{"formula": "MgCd2ZnS3O", "sg": "Pm", "xc": "DFT-PBEsol", "V/N [A^3/atom]": 20.1}
{"formula": "MgCdO2", "sg": "R-3m", "case": "+1% biaxial strain in the (0001) plane", "xc": "DD-PBE0", "calculated bandgap energy [eV]": 3.13}